Calculated properties

crystal; case; theory; remark; result
gaseous Sn(NMe2)2; name: bis(dimethylamido)tin; B2GP-PLYP-D3(BJ)//ωB97X-D3(BJ); "not checked against measurements; spin-contaminated"; vertical ionization energy 7.45 eV
gaseous As(OEt)2; name: diethoxoarsenic; B2GP-PLYP-D3(BJ)//ωB97X-D3(BJ); not checked against measurements; "vertical ionization energy 7.55 eV; adiabatic ionization potential 6.67 eV; vertical EA 0.56 eV; EA_adiab 0.91 eV; negative-ion vertical detachment energy 1.15 eV"
gaseous HfH(NMe2)2; name: bis(dimethylamido)hydridohafnium; r2SCAN-D4//ωB97X-D3(BJ); not checked against measurements; "vertical ionization energy 5.99 eV; adiabatic ionization potential 5.79 eV; EA_adiab 0.01 eV; negative-ion vertical detachment energy 0.23 eV"
gaseous SiMe2(SiH3); name: dimethyl(silyl)silicon; PBE0-D3(BJ)//ωB97X-D3(BJ); not checked against measurements; "vertical ionization energy 7.40 eV; adiabatic ionization potential 6.57 eV; vertical EA 0.61 eV; EA_adiab 1.23 eV; negative-ion vertical detachment energy 1.82 eV"
gaseous GaH2(OH); name: dihydrido(hydroxo)gallium; B2GP-PLYP-D3(BJ)//ωB97X-D3(BJ); not checked against measurements; "vertical ionization energy 11.45 eV; adiabatic ionization potential 10.50 eV; EA_adiab 0.08 eV; negative-ion vertical detachment energy 0.91 eV"
gaseous TiF(OH); name: fluoro(hydroxo)titanium; r2SCAN-D4//ωB97X-D3(BJ); not checked against measurements; "vertical ionization energy 7.48 eV; adiabatic ionization potential 7.30 eV; vertical EA 0.50 eV; EA_adiab 0.53 eV; negative-ion vertical detachment energy 0.57 eV"
gaseous Sb(vinyl)Cl2; name: dichloro(vinyl)antimony; PBE0-D3(BJ)//ωB97X-D3(BJ); not checked against measurements; "vertical ionization energy 9.55 eV; adiabatic ionization potential 9.15 eV; vertical EA 0.28 eV; EA_adiab 1.77 eV; negative-ion vertical detachment energy 3.24 eV"
gaseous BCl(NEtMe); name: chloro(ethylmethylamido)boron; PBE0-D3(BJ)//ωB97X-D3(BJ); not checked against measurements; "vertical ionization energy 7.86 eV; adiabatic ionization potential 6.33 eV; vertical EA -0.04 eV; EA_adiab 0.38 eV; negative-ion vertical detachment energy 0.99 eV"
gaseous Se(OH); name: hydroxoselenium; PBE0-D3(BJ)//ωB97X-D3(BJ); not checked against measurements; "vertical ionization energy 9.23 eV; adiabatic ionization potential 9.10 eV; vertical EA 1.49 eV; EA_adiab 1.67 eV; negative-ion vertical detachment energy 1.81 eV"
gaseous CH2FI; name: fluoroiodomethane; CCSD(T)//ωB97X-D3(BJ); -; "vertical ionization energy 9.81 eV; adiabatic ionization potential 9.70 eV"
gaseous MoF5(SMe); name: pentafluoro(methanethiolato)molybdenum; r2SCAN-D4//ωB97X-D3(BJ); not checked against measurements; "vertical ionization energy 10.33 eV; adiabatic ionization potential 9.50 eV; vertical EA 2.61 eV; EA_adiab 3.49 eV; negative-ion vertical detachment energy 3.68 eV"
gaseous C2F; name: fluoroethynyl radical; PBE0-D3(BJ)//ωB97X-D3(BJ); not checked against measurements; "vertical ionization energy 11.36 eV; vertical EA 2.91 eV; negative-ion vertical detachment energy 3.34 eV"